Calculated properties

When the initial uptake of tricarbonyl(trimethylenemethane)ruthenium after the inhibitor C6H6 (100 Pa; a layer with a one-molecule gap in each cell wherever it stays) on bare Ru(0001) versus amorphous SiO2 with 4.1 OH per nm² (precursor at 10 Pa) is calculated with transition-state theory on r2SCAN+rVV10 (no better than guessing on published processes) (remark: this method missed its lab check on sticking probabilities; first steps on ideal surfaces, not a film's selectivity; one patch of a glass that a learned potential made; the reference surface relaxed to a lower form; the slab has a lower form; this approach missed its lab check on selectivity; uptake on Ru(0001) may be too high), the log10 of the ratio of the uptake rate on Ru(0001) to that on SiO2 at 150 °C is 7.6. We ran PBEsol (partly with r2SCAN force constants) + T-matrix and Boltzmann transport on Au substituting for Si in 4H-SiC (polytype 4H, site Si(h), charge state 0, 3 unpaired e⁻, defect conc. 1E20/cm³) (remark: the same calculation in r2SCAN missed its lab check; leaves out scattering by the defect's spin or reorientation; from a small supercell, whose images affect the defect strongly) and found that its average rate of phonon scattering by defects at 2 THz is 13 ns⁻¹, its average rate of phonon scattering by defects at 3 THz is 960 ns⁻¹, its average rate of phonon scattering by defects at 4 THz is 65 ns⁻¹, its average rate of phonon scattering by defects at 6 THz is 41 ns⁻¹, its average rate of phonon scattering by defects at 8 THz is 78 ns⁻¹ and its average rate of phonon scattering by defects at 12 THz is 100 ns⁻¹. When Ru6 cluster on Cu(111) (unreacted adsorbed state) is calculated with RPBE (remark: the same calculation in r2SCAN+rVV10 missed its lab check; its magnetic state differs between methods), the energy of the heaped or upright form less the flat-lying form is 0.85 eV. We ran harmonic transition-state theory on optB88-vdW//rev-vdW-DF2 on dissociation of adsorbed SiBr2I2 into SiBr2I* and I* on Si-terminated t-MoSi2(112) (tetragonal) (remark: the same calculation in rev-vdW-DF2 missed its lab check on barriers) and found that its common logarithm of the rate constant of the back reaction in s⁻¹ per site, at 300 °C and unit coverages is 4.1 and its log10 of the reactive uptake coefficient per gas-surface collision at T = 300 °C is 0.0.